reaction MoH2Cp2* → MoHCp2* + H* on Mo(110) precovered with 11.4 H per nm², 1.75 nm² surface supercell
functional: harmonic transition-state theory on r²SCAN+rVV10//rev-vdW-DF2
remark: the same calculation in rev-vdW-DF2 missed its lab check on clean surfaces' barriers; an adsorbate's ring lies on the surface, and has nearly left its metal; an adsorbed state may be short-lived; may be too fast, as any rise to the separated fragments isn't counted
base-10 logarithm of the forward reaction rate constant in s⁻¹ at 200 °C: 11.8
base-10 logarithm of the forward reaction rate constant in s⁻¹ at 300 °C: 12.1
base-10 logarithm of the forward reaction rate constant in s⁻¹ at 400 °C: 12.3

surface reaction CH3CH(CH3)OH(ads) → CH3CH(CH3)O(ads) + H(ads) on Ir(111) precovered with 1.9 ethylcyclopentadienyl groups per nm², 1.61 nm² surface supercell
functional: harmonic transition-state theory on optB88-vdW//rev-vdW-DF2
remark: the same calculation in rev-vdW-DF2 missed its lab check on clean surfaces' barriers; may be too fast, as any rise to the separated fragments isn't counted
base-10 logarithm of the forward reaction rate constant in s⁻¹ at 200 °C: 8.1
base-10 logarithm of the forward reaction rate constant in s⁻¹ at 300 °C: 8.8
base-10 logarithm of the forward reaction rate constant in s⁻¹ at 400 °C: 9.3

reaction chd* → cyclo[CH2CHCHCHCHCH]* + H* on Si/Ti-terminated Ti5Si3(0001), chd: 1,3-cyclohexadiene
functional: harmonic transition-state theory on RPBE//rev-vdW-DF2
remark: the program warned about an electronic state
base-10 logarithm of the forward reaction rate constant in s⁻¹ at 200 °C: 7.0
base-10 logarithm of the forward reaction rate constant in s⁻¹ at 300 °C: 8.2
base-10 logarithm of the forward reaction rate constant in s⁻¹ at 400 °C: 9.1
log10 of the reverse rate coefficient in s⁻¹ per surface site at 300 °C, for unit coverages of the reacting species: -0.2
log10 of the reactive sticking probability at 300 °C: -2.7

the reaction NbF5* + H* → NbF4* + HF* on Si-terminated NbSi2(10-12) precovered with 9.8 H per nm², 1.53 nm² cell
functional: harmonic transition-state theory on RPBE//rev-vdW-DF2
remark: it may split as it lands; the surface itself rearranges; the layer rearranges into a higher form than its reference, and a lower one may exist; the barrier may be too low, as DFT didn't follow the whole path; DFT didn't follow the whole path; may be too fast, as any rise to the separated fragments isn't counted
common logarithm of the rate constant of the forward reaction in s⁻¹ per site, at 200 °C and unit coverages: -9.0
common logarithm of the rate constant of the forward reaction in s⁻¹ per site, at 300 °C and unit coverages: -5.1
common logarithm of the rate constant of the forward reaction in s⁻¹ per site, at 400 °C and unit coverages: -2.3

reaction Ni(EtCp)2* → Ni(EtCp)* + (EtCp)* on Al/Ni-terminated NiAl(110) precovered with 1.8 CH3CH(CH2)CH3 per nm², 1.64 nm² surface supercell
functional: harmonic transition-state theory on rev-vdW-DF2
remark: this method missed its lab check on clean surfaces' barriers; DFT didn't follow the whole path; may be too fast, as any rise to the separated fragments isn't counted
base-10 logarithm of the forward reaction rate constant in s⁻¹ at 200 °C: 2.9
base-10 logarithm of the forward reaction rate constant in s⁻¹ at 300 °C: 4.6
base-10 logarithm of the forward reaction rate constant in s⁻¹ at 400 °C: 5.9
log10 of the reactive sticking probability at 300 °C, assuming no blocking by the layer: -4.9

CH_ads + O_ads → OH_ads + C_ads on the (100) surface of rhodium
functional: harmonic transition-state theory on optB88-vdW//rev-vdW-DF2
remark: the same calculation in rev-vdW-DF2 missed its lab check on barriers
common logarithm of the rate constant of the forward reaction in s⁻¹ per site, at 200 °C and unit coverages: -5.0
common logarithm of the rate constant of the forward reaction in s⁻¹ per site, at 300 °C and unit coverages: -2.0
common logarithm of the rate constant of the forward reaction in s⁻¹ per site, at 400 °C and unit coverages: 0.2
log10 of the reverse rate coefficient in s⁻¹ per surface site at 300 °C, for unit coverages of the reacting species: -3.3

the reaction CoCp2* → Co(cyclo[CCHCHCHCH])(Cp)* + H* on Co/Si-terminated CoSi(100) precovered with 1.9 (Cp) per nm², 1.56 nm² cell
functional: harmonic transition-state theory on RPBE//rev-vdW-DF2
remark: may be too fast, as any rise to the separated fragments isn't counted
base-10 logarithm of the forward reaction rate constant in s⁻¹ at 200 °C: 8.1
base-10 logarithm of the forward reaction rate constant in s⁻¹ at 300 °C: 8.8
base-10 logarithm of the forward reaction rate constant in s⁻¹ at 400 °C: 9.3

reaction SiCH3* + H* → CH4* + Si* on Mo/Si-terminated tetragonal MoSi2(110)
functional: harmonic transition-state theory on RPBE//rev-vdW-DF2
common logarithm of the rate constant of the forward reaction in s⁻¹ per site, at 200 °C and unit coverages: -11.1
common logarithm of the rate constant of the forward reaction in s⁻¹ per site, at 300 °C and unit coverages: -7.0
common logarithm of the rate constant of the forward reaction in s⁻¹ per site, at 400 °C and unit coverages: -4.1
log10 of the reverse rate coefficient in s⁻¹ per surface site at 300 °C, for unit coverages of the reacting species: -5.9